MACE-MPA-0+D3(BJ) (machine-learned potential) run on PtSnS [P213] finished: cell volume per atom = 19.4 Å³ per atom
PBE+D3 run on TlAlPAs [P3m1], (11-20) surface, 10.3 Å film (remark: doubtful: it includes the strain energy of another functional's geometry) finished: surface formation energy = 0.48 J m-2
PBEsol run on cubic tin monophosphide, neutral hydrogen at an interstitial site, 32-atom cell finished: density of states within about 0.4 eV of the Fermi energy = 0.326 states/eV per atom
r2SCAN+rVV10 run on Sn₂S₃Se [No. 8], sheet, 3 layers (remark: doubtful) finished: EA = 5.14 eV
PBE+D3(BJ) run on TiSnS₄ [No. 8], sheet, 3 layers (remark: doubtful) finished: work function Φ = 6.29 eV
HSE06@PBE run on Na2HgO2 [I4/mmm], (110) surface, 7.4 Å film finished: computed Eg^dir = 3.440 eV
PBEsol run on MgS (magnesium monosulfide) [No. 186], nitrogen replacing sulfur (site 4 of 4), 1 in 24 finished: lattice parameter along the a axis = 3.988 Å, c-axis lattice parameter = 25.66 Å, mean dopant-site bond length (CN = 4) = 2.093 Å, change in average atomic volume = -2.125 %
LDA run on PbSn₄Se₅ [No. 139] finished: bulk modulus = 60 GPa